PBEsol gives ZrTa5Ir2 (No. 115) a density of states N(E) averaged over approximately EF ± 0.4 eV of 0.558 states/eV per atom and an E_mix (ref. Zr3Ir and Ta3Ir, both Pm-3n) of 17.45 meV atom⁻¹.
r2SCAN predicts that a neutral Ni vacancy (next to 8 Ni and 4 Sb) in HfNi6Sb (P4/mmm) (32-atom cell) has a density of states N(E) averaged over approximately EF ± 0.4 eV of 0.555 states/eV per atom.